DFT results

DFT-HSE06 run on a-HfO2-coated a-InGaZn4O7, Ga atom (bonded to 5 O at 1.84 to 2.26 Å; 1.8 Å into the amorphous InGaZn4O7 from the interface) in a stack (remark: one small model of the interface) finished: gallium partial atomic charge (IAO scheme, ground state) = 0.96 e
DFT-HSE06 run on a-SiO2-coated a-InGaZnO4, Ga atom (bonded to 5 O at 1.86 to 2.12 Å; 5.2 Å into the amorphous InGaZnO4 from the interface) in a stack (remark: one small model of the interface) finished: gallium partial atomic charge (IAO scheme, ground state) = 1.07 e